DFT results

| formula | symmetry | functional | result |
|---|---|---|---|
| Zr3NiPd3As4 | Pm | r2SCAN | elastic constant (C46) -0.8 GPa |
| BaMn2Ti2O7 | Imm2 | r²SCAN+U | elastic constant (C44) 41.4 GPa; elastic constant (C55) 47.9 GPa; elastic constant (C66) 68.9 GPa |